Computed values

At the DFT-r2SCAN level, the (11-20) face of V4InC2As [P-6m2] (7.6 Å thick film) shows a vacuum work function of 4.1 eV.
According to r2SCAN+rVV10, the (110) face of Sc5MnCu4 [P4/mmm] (4.5 Å thick film) has a vacuum work function of 3.6 eV.
According to rVV10, the (100) face of BaCuSi [P4/nmm] (8.3 Å thick film) has a vacuum work function of 3.1 eV.
At the DFT-r2SCAN level, the (110) face of Ti3GeC [Cmcm] (6.0 Å thick film) shows a vacuum work function of 3.5 eV.
According to DFT-r2SCAN, a (110) film of Pt3Cu (about 10 Å thick ({100} on the underlying cubic axes)) has a vacuum work function of 5.5 eV.
According to optB88-vdW, a (11-20) film of HfZrBiSb (thickness ≈ 10 Å) has a vacuum work function of 3.9 eV.
According to MS1, the (10-10) face of YScPd2Ga2 [P-3m1] (11.4 Å thick film) has a vacuum work function of 4.4 eV.
At the DFT-r2SCAN level, the (100) face of Hf3ZnGa3 [C2/m] (9.5 Å thick film) shows a vacuum work function of 4.0 eV.
At the WC level, a sheet of Ge3S2Se4 (remark: doubtful: the result may owe much to the strain of another method's geometry) shows a vacuum work function of 5.6 eV.
At the DFT-PBEsol level, the (110) face of Sc2NiAg [P4/mmm] (4.5 Å thick film) shows a vacuum work function of 3.3 eV.
At the DFT-r2SCAN level, the (110) face of Rh2ZnGe [Fm-3m] (10.6 Å thick film) shows a vacuum work function of 4.9 eV.
According to N12, the (001) surface of Hf5Ru6Sn [Immm] (6.8 Å film) has a vacuum work function of 4.2 eV.